HSE06 predicts that C on O's site next to Nb on Hf's site in monoclinic HfO2 in P21/c (charge -2, spin 1/2, on the O site with 4 Hf at a mean 2.20 Å, about C1 symmetry, nucleus: Hf with 6 O at 2.06 to 2.27 Å and 1 C at 2.20 Å, 3.43 Å from the atom with the most spin) has a ∫(ρ↑ − ρ↓) dV over the atom's Voronoi cell of 0.011 electrons and a d-orbital spin population in the atom's PAW sphere of 0.011 electrons.
HSE06 on r2SCAN geometries gives an O atom (bonded to 4 Zn; 3.05 Å from the defect) at an O vacancy (charge 0; the missing O was bonded to 1 In and 3 Zn; nearest metals Zn at 1.5 Å, Zn at 1.5 Å, In at 2.1 Å, Zn at 2.5 Å and Zn at 3.0 Å) in amorphous oxide of In and Zn in the atomic ratio 1:3 (remark: such values missed their lab check; a learned potential made the glass; it may ionize in a larger cell) a ¹⁷O C_Q of -2.41 MHz.
r2SCAN+rVV10 predicts that the band of the Si-O stretch of OH bonded to Si (one mode per cell) at the reacting site after the step Zr-O-H* + Hf(NMe2)4 → Zr-O-Hf(NMe2)3* + HNMe2 (earlier: ZrCl4 binds at O-H and loses Cl as HCl, then H2O replaces the grafted group's Cl with OH, releasing HCl (three times)) on (101) surface of α-cristobalite SiO2 with 4.9 Q³ silanols/nm² (1.6 nm² surface cell) (remark: not checked against measurements; the product may have lower forms) has an IR intensity per cell with the field normal to the surface of 12 km/mol.
r2SCAN+rVV10 predicts that La/V co-substituted anatase TiO2 with 1 La and 1 V on the Ti sublattice per 16 f.u. (lowest-energy configuration found, zero stress) (remark: this method missed its lab check; the rutile cell is partly reconstructed; the rutile cell can't hold a distortion that may lower it; these methods wrongly put other TiO2 phases below rutile) has a total energy with respect to the rutile phase of -2.6 meV per formula unit.
ωB97M-V/SMD//B3LYP-D4 with 12 explicit outer waters predicts that the formation of [Hg(C3H4N2)(OH)(H2O)2]⁺(aq) from [Hg(C3H4N2)(H2O)5]²⁺(aq) with release of H⁺ and 2 H2O into solution (ligand, in any protonation state: pyrazole) (remark: this method missed its lab check; the method's mean absolute error on like measurements is 1.6 log units; a structure keeps a stray imaginary mode) has a pKa (25 °C) of 4.5 and a ΔrG⦵(25 °C) of 25.6 kJ/mol.
binary-encounter-Bethe (BEB) theory on G0W0 levels//ωB97X-D3(BJ) predicts that gaseous BH3(NCMe) (name: (acetonitrile)trihydridoboron) (remark: not checked against measurements) has a total electron impact ionisation cross-section at 100 eV of 9.46 Å², a total electron impact ionisation cross-section at 200 eV of 7.44 Å², a total electron impact ionisation cross-section at 500 eV of 4.34 Å² and a total electron impact ionisation cross-section at 1000 eV of 2.62 Å².
r2SCAN molecular dynamics predicts that the N recoil in BN (hexagonal BN structure, atom with 3 B neighbours, 192 atoms at 0 K, lattice from r2SCAN+rVV10, recoil direction [1 -0.27 -0.73 -0.74] (64° from a bond), passing 0.7 Å from the B atom 4.0 Å along the path, one run with a 29.7 eV recoil) has a distance between the recoiling atom and its original site 26.34 fs into the recoil of 3.14 Å, a distance between the recoiling atom and its original site 40.08 fs into the recoil of 2.75 Å, a distance between the recoiling atom and its original site 58.44 fs into the recoil of 2.75 Å, a distance between the recoiling atom and its original site 87.14 fs into the recoil of 2.78 Å, a distance between the recoiling atom and its original site 130.48 fs into the recoil of 2.70 Å and a distance between the recoiling atom and its original site 195.22 fs into the recoil of 2.44 Å.
r2SCAN+rVV10 predicts that near-interface V_O, monoclinic HfO2(001) on amorphous SiO2 (0.8 Å into the monoclinic HfO2 from interface 2, total charge 0, reaction: among the atoms of the O vacancy + H2, a step that forms Hf-H) (remark: one path at one site in one model; the start was held apart, and is no minimum; not checked against measurements) has an EIS relative to neutral site + H2(g) of -0.54 eV.
HISS predicts that Li_{Ga}-Mg_{Ga} in wurtzite GaN in P6_3mc, hexagonal (total magnetic moment 2 μB for q = -1 and 1 μB for q = -2) (remark: the pair isn't bound at some charges; such values missed their lab check) has a full width at half maximum of the emission band at 0 K for electron capture at charge -1 of 0.49 eV and a spectral width of the emission at T = 0 K (h⁺ capture, initial q = -2) of 0.43 eV.
RPBE at r2SCAN's lattice predicts that S_{O}-Zn_{Ga} in beta-Ga2O3 (charge +3, at a 6-fold site of Ga and a 4-fold site of O, C1 but nearly Cs symmetry, local vibrational mode: the 2nd highest of 2, an asymmetric O-S-O stretch) (remark: its lab check passed, but had no case like this) has a harmonic vibrational wavenumber of 853 cm⁻¹.
PBEsol ΔSCF on r2SCAN geometries gives Hf on La's site next to Sr on La's site in hexagonal La2O3 in P-3m1 (charge 0, on the O site with 4 La at 2.37 to 2.45 Å, atom: Hf with 6 O at 2.08 to 2.20 Å, part of the defect) (remark: such values missed their lab check, which had only other elements; the frozen core may make Hf's shifts 10 to 20% too large) a Hf 4f core-level binding energy shift relative to substitutional Hf on the La site in charge state +1 of -0.13 eV.
r2SCAN + one-dimensional multiphonon theory with HSE06 coupling predicts that Ge_{Al}-V_{N} in 2H-AlN (total magnetic moment 0 μB for q = +2 and 1 μB for q = +1) (remark: other routes probably dominate; such values missed their lab check badly, and real capture can be far faster) has a hole capture cross section by direct multiphonon emission at 300 K for the defect in charge state +1 of 2.7e-23 cm².
harmonic transition-state theory on optB88-vdW//rev-vdW-DF2 gives the transfer of one H atom from adsorbed Cp to the Cu(111) surface to leave adsorbed cyclo[CCHCHCHCH] (remark: the same calculation in rev-vdW-DF2 missed its lab check on barriers) a log10 k_fwd (s⁻¹) at 200 °C of -5.9, a log10 k_fwd (s⁻¹) at 300 °C of -2.6, a log10 k_fwd (s⁻¹) at 400 °C of -0.3 and a log10 of the site-normalized backward rate constant in s⁻¹ at unit coverages, 300 °C of 7.3.
a mean-field microkinetic model on rev-vdW-DF2 (worse than guessing on published processes) predicts that AB-type Co-on-Co(0001) thermal ALD (A = Co(acac)2, B = Zn(C2H5)2) (doses: 10 Pa for 2 s then 100 Pa for 10 s, with 5 s purges, acac: acetylacetonate) (remark: this model missed its lab check; may miss an oxide, with no Hubbard U; the model has no sink for the precursor's carbon, so any that stays limits growth; saturation is unsure, as dense layers rebuild the surface; the cycles deposit an excess of the co-reactant's metal, with solid C favoured; not yet steady; the outcome rests on a by-product's vapour pressure, which is very unsure) has a net Co GPC at 100 °C of 0.00 atoms/nm².
HSE06 on r2SCAN geometries predicts that a periodically ordered alloy containing 1 Sn_Ge per 8 Ge lattice sites in Ge in Fd-3m, cubic (cell formula Ge7Sn, SG P-43m, charge 0, shear plane (111), shear direction [11-2], other σij = 0) (remark: on a coarse k-mesh that may miss the band edges) has a HOMO–LUMO gap at the maximum r2SCAN stress (zero if the dopant introduces carriers) of 0.00 eV.
PBEsol on HSE06 geometries predicts that Sc_{Hf}-Ta_{Hf} in ZrHfO4 in Pc, monoclinic (polar orthorhombic phase, Hf and Zr in alternate (001) planes, charge -1, spin 1/2, about C1 symmetry, nucleus: Zr with 7 O at 2.04 to 2.26 Å, 3.44 Å from the atom with the most spin) (remark: hardly checked against measurements for such a metal; the isotropic part lacks core polarization) has an axial hyperfine parameter b of ⁹¹Zr (defined by A∥ = a + 2b) of -0.75 MHz.
rev-vdW-DF2 predicts that the conversion of adsorbed CH3OH to adsorbed CH2OH plus adsorbed hydrogen on Ru(10-15) covered beforehand by 1.2 DMPD per nm² (1.69 nm² cell, dmpd: 2,4-dimethylpentadienyl) (remark: this method missed its lab check on clean surfaces' barriers; any barrier to entering the layer is left out) has an energy of the activated complex relative to the reactant in the gas phase of -0.42 eV.
HSE06-D3(BJ) on r2SCAN+rVV10 geometries gives a bilayer of PtSSe (S-Pt-Se from the bottom) on PtS2 in AbC CbA stacking (sites lettered from the bottom, anions in capitals, strained to a common lattice) (remark: not checked against measurements; sensitive to the layer spacing, which this method didn't relax) an energy measured from that of the AbC AcB stacking sequence of 182.94 meV per unit cell.
HSE06 gives Se_{Si}-O_{i} in Si-I (charge-state-specific ground-state geometry) a minimum principal component of the elastic dipole tensor, charge state +2, Fermi level at the valence band maximum (positive for expansion) of 5.3 eV, an intermediate principal double-force moment of the defect (elastic dipole, positive = expansive), charge +2, Fermi level at the top of the valence band of 6.0 eV and a largest eigenvalue of the defect force-dipole tensor at charge +2, with the Fermi level at the valence band edge (positive when the defect expands the lattice) of 19.7 eV.
r2SCAN ΔSCF on r2SCAN+rVV10 geometries gives a surface In atom (bonded to 5 O, and to Br of the adsorbate; 1.6 Å below the adsorbate-free surface's top heavy atom) beside reacted HBr (split into Br (on In) and H (on O)) on hydroxylated bixbyite In2O3(111), with 3.4 bridging OH per nm² (coverage 0.56 per nm²) (remark: its lab check passed, but had no case like this; other products may be lower) an EB(In 3d5/2) − EB(substrate In 3d5/2) of 0.63 eV, an In 3d5/2 CLS in the initial-state approximation, relative to the substrate peak of 0.62 eV and a core-hole screening contribution to the In 3d5/2 BE shift relative to the substrate signal of 0.01 eV.
binary-encounter-Bethe (BEB) theory on G0W0 levels//ωB97X-D3(BJ) gives gaseous ZnMe(CF3) (name: methyl(trifluoromethyl)zinc) (remark: not checked against measurements) an energy of the electron-impact ionisation cross-section maximum of 104 eV.
G0W0@ωB97X-D3(BJ)//ωB97X-D3(BJ) predicts that gaseous Si(iBu)Cl3 (name: trichloro(isobutyl)silane) (remark: not checked against measurements) has an electron binding energy of occupied level 17, numbered downward from the highest with degenerate levels taken together of 22.6 eV, an electron binding energy of occupied level 18, numbered downward from the highest with degenerate levels taken together of 25.3 eV, an electron binding energy of occupied level 19, numbered downward from the highest with degenerate levels taken together of 25.7 eV and an electron binding energy of occupied level 20, numbered downward from the highest with degenerate levels taken together of 26.3 eV.
ωB97M-V/C-PCM//B3LYP-D4 predicts that the wet-etch reaction in which aqueous HF cleaves the P-O bond of PO(OH)2-OSi(OH)3 (a molecular model of phosphosilicate glass) (plus 3 explicit H2O, etchant conc. 1 M, proceeding associatively) (remark: this method missed its lab check; the change with temperature is unreliable) has a base-10 logarithm of the per-bond Eyring rate in s⁻¹ at 80 °C and an etchant concentration of 1 mol L⁻¹ of -5.2.
r2SCAN ΔSCF on r2SCAN+rVV10 geometries predicts that a C atom (in C7H18NSi, which has no bond to the surface; bonded to 3 H and Si; C-Si 1.85 Å; one of 2 alike) of reacted trimethyl(pyrrolidino)silane (turned into C7H18NSi (with H from the slab, with no bond to the surface)) on (001)-oriented anatase TiO2 after surface hydroxylation (4.7 × 10¹⁴ terminal OH groups/cm²) (θ = 0.78 nm⁻²) (remark: not checked against measurements; the real surface's full reconstruction is left out; other products may be lower) has a core-level C 1s binding-energy shift (relative to C bonded to 3 H and Si in gaseous SiMe3(NC4H8)) of 0.78 eV, an initial-state part of the C 1s shift (relative to C bonded to 3 H and Si in gaseous SiMe3(NC4H8)) of 1.69 eV and a final-state (screening) part of the C 1s shift (relative to C bonded to 3 H and Si in gaseous SiMe3(NC4H8)) of -0.91 eV.